DFT results

orthorhombic Cs1 Na1 S3 Zr1 [Cmcm]
functional: r²SCAN+rVV10 shifted to the HSE06 gap
static index of refraction (electronic only): 2.14
electronic dielectric constant: 4.58
refractive index at 589 nm: 2.27
long-wavelength refractive-index anisotropy: 0.120
optical anisotropy Δn (589 nm): 0.177
Abbe number: 9.9

orthorhombic Be1 Cs2 F4 [Pnma]
functional: r²SCAN shifted to the HSE06 gap
static index of refraction (electronic only): 1.48
electronic dielectric constant: 2.20
refractive index at 589 nm: 1.49
long-wavelength refractive-index anisotropy: 0.000
optical anisotropy Δn (589 nm): 0.000
Abbe number: 94

triclinic C8H6N2O5W [P-1]
functional: r²SCAN+rVV10 shifted to the HSE06 gap
static index of refraction (electronic only): 2.02
electronic dielectric constant: 4.09
refractive index at 589 nm: 2.16
long-wavelength refractive-index anisotropy: 0.248
optical anisotropy Δn (589 nm): 0.335
Abbe number: 9.6

tetragonal Ca1 F4 La2 S2 [I4/mmm]
functional: r²SCAN shifted to the HSE06 gap
static index of refraction (electronic only): 2.09
electronic dielectric constant: 4.38
refractive index at 589 nm: 2.17
long-wavelength refractive-index anisotropy: 0.129
optical anisotropy Δn (589 nm): 0.161
threshold energy for direct absorption of 1 per micrometer: 3.38 eV

monoclinic Fe1 Nb1 Te3 [P21/m]
functional: r²SCAN+rVV10 shifted to the HSE06 gap
static index of refraction (electronic only): 5.57
electronic dielectric constant: 31.0
refractive index at 589 nm: 3.47
long-wavelength refractive-index anisotropy: 3.253
optical anisotropy Δn (589 nm): 0.946
threshold energy for direct absorption of 1 per micrometer: 0.47 eV

monoclinic F2 O1 Sn2 [P21/m]
functional: r²SCAN+rVV10 shifted to the HSE06 gap
static index of refraction (electronic only): 2.16
electronic dielectric constant: 4.67
refractive index at 589 nm: 2.29
long-wavelength refractive-index anisotropy: 0.169
optical anisotropy Δn (589 nm): 0.230
threshold energy for direct absorption of 1 per micrometer: 3.52 eV

tetragonal Al1 I4 Li1 [I-4]
functional: r²SCAN+rVV10 shifted to the HSE06 gap
static index of refraction (electronic only): 1.93
electronic dielectric constant: 3.71
refractive index at 589 nm: 1.98
long-wavelength refractive-index anisotropy: 0.001
optical anisotropy Δn (589 nm): 0.000
Abbe number: 24

triclinic C17H16N2O4 [P-1]
functional: r²SCAN+rVV10 shifted to the HSE06 gap
static index of refraction (electronic only): 1.74
electronic dielectric constant: 3.02
refractive index at 589 nm: 1.78
long-wavelength refractive-index anisotropy: 0.349
optical anisotropy Δn (589 nm): 0.395
Abbe number: 24

tetragonal Ag1 F4 Sr1 [I4/mcm]
functional: r²SCAN shifted to the HSE06 gap
static index of refraction (electronic only): 1.60
electronic dielectric constant: 2.57
refractive index at 589 nm: 1.64
long-wavelength refractive-index anisotropy: 0.076
optical anisotropy Δn (589 nm): 0.101
Abbe number: 17

rhombohedral Cl8 Co2 Cr1 Rb1 [R-3]
functional: r²SCAN+U+rVV10 shifted to the HSE06 gap
static index of refraction (electronic only): 1.87
electronic dielectric constant: 3.50
refractive index at 589 nm: 1.94
long-wavelength refractive-index anisotropy: 0.017
optical anisotropy Δn (589 nm): 0.028
Abbe number: 14

triclinic C13H8Br2ClNO [P-1]
functional: r²SCAN+rVV10 shifted to the HSE06 gap
static index of refraction (electronic only): 1.98
electronic dielectric constant: 3.92
refractive index at 589 nm: 2.15
long-wavelength refractive-index anisotropy: 0.735
optical anisotropy Δn (589 nm): 1.020
threshold energy for direct absorption of 1 per micrometer: 2.97 eV

tetragonal F5 Fr2 Tl1 [P4/mmm]
functional: r²SCAN shifted to the HSE06 gap
static index of refraction (electronic only): 1.52
electronic dielectric constant: 2.32
refractive index at 589 nm: 1.54
long-wavelength refractive-index anisotropy: 0.013
optical anisotropy Δn (589 nm): 0.014
Abbe number: 53

monoclinic O5 Sn2 W1 [P21/c]
functional: r²SCAN+rVV10 shifted to the HSE06 gap
static index of refraction (electronic only): 2.32
electronic dielectric constant: 5.39
refractive index at 589 nm: 2.49
long-wavelength refractive-index anisotropy: 0.188
optical anisotropy Δn (589 nm): 0.288
Abbe number: 9.1

monoclinic Ho(CH3ON)2(HCO2)3 [C2]
functional: r²SCAN shifted to the HSE06 gap
static index of refraction (electronic only): 1.61
electronic dielectric constant: 2.58
refractive index at 589 nm: 1.62
long-wavelength refractive-index anisotropy: 0.042
optical anisotropy Δn (589 nm): 0.044
Abbe number: 51

orthorhombic Fe3 O12 P3 Sr1 [Imma]
functional: r²SCAN+U shifted to the HSE06 gap
static index of refraction (electronic only): 1.80
electronic dielectric constant: 3.24
refractive index at 589 nm: 1.90
long-wavelength refractive-index anisotropy: 0.054
optical anisotropy Δn (589 nm): 0.169
threshold energy for direct absorption of 1 per micrometer: 2.34 eV

Li(XeF2)3(AsF6) [P21]
functional: r²SCAN+rVV10 shifted to the HSE06 gap
static index of refraction (electronic only): 1.58
electronic dielectric constant: 2.51
refractive index at 589 nm: 1.61
long-wavelength refractive-index anisotropy: 0.079
optical anisotropy Δn (589 nm): 0.086
Abbe number: 38

V2I3Br [C2/m]
functional: r²SCAN+U+rVV10 shifted to the HSE06 gap
static index of refraction (electronic only): 2.10
electronic dielectric constant: 4.39
refractive index at 589 nm: 2.16
long-wavelength refractive-index anisotropy: 0.072
optical anisotropy Δn (589 nm): 0.085
Abbe number: 22

trigonal Cr1 O8 Rb1 S2 [P-3]
functional: r²SCAN+U shifted to the HSE06 gap
static index of refraction (electronic only): 1.65
electronic dielectric constant: 2.71
refractive index at 589 nm: 1.67
long-wavelength refractive-index anisotropy: 0.003
optical anisotropy Δn (589 nm): 0.003
Abbe number: 48

orthorhombic Ca1 F6 Rh1 Tl1 [Imma]
functional: r²SCAN shifted to the HSE06 gap
static index of refraction (electronic only): 1.61
electronic dielectric constant: 2.60
refractive index at 589 nm: 1.64
long-wavelength refractive-index anisotropy: 0.071
optical anisotropy Δn (589 nm): 0.099
Abbe number: 29

tetragonal F1 Fr1 I2 [P4/mmm]
functional: r²SCAN shifted to the HSE06 gap+SOC
static index of refraction (electronic only): 2.01
electronic dielectric constant: 4.04
refractive index at 589 nm: 2.16
long-wavelength refractive-index anisotropy: 0.811
optical anisotropy Δn (589 nm): 1.105
threshold energy for direct absorption of 1 per micrometer: 2.51 eV

monoclinic Ca3 Dy2 N6 U1 [C2/m]
functional: r²SCAN shifted to the HSE06 gap
static index of refraction (electronic only): 2.53
electronic dielectric constant: 6.40
refractive index at 589 nm: 2.72
long-wavelength refractive-index anisotropy: 0.122
optical anisotropy Δn (589 nm): 0.159
Abbe number: 8.3

orthorhombic Cs1 F5 Hg1 Pd1 [Imma]
functional: r²SCAN shifted to the HSE06 gap
static index of refraction (electronic only): 1.68
electronic dielectric constant: 2.81
refractive index at 589 nm: 1.71
long-wavelength refractive-index anisotropy: 0.056
optical anisotropy Δn (589 nm): 0.064
threshold energy for direct absorption of 1 per micrometer: 3.75 eV

triclinic F13 Nb2 [P-1]
functional: r²SCAN+rVV10 shifted to the HSE06 gap
static index of refraction (electronic only): 1.66
electronic dielectric constant: 2.75
refractive index at 589 nm: 1.71
long-wavelength refractive-index anisotropy: 0.257
optical anisotropy Δn (589 nm): 0.359
Abbe number: 14

monoclinic C12H13NO2 [P21]
functional: r²SCAN+rVV10 shifted to the HSE06 gap
static index of refraction (electronic only): 1.68
electronic dielectric constant: 2.83
refractive index at 589 nm: 1.71
long-wavelength refractive-index anisotropy: 0.134
optical anisotropy Δn (589 nm): 0.152
Abbe number: 34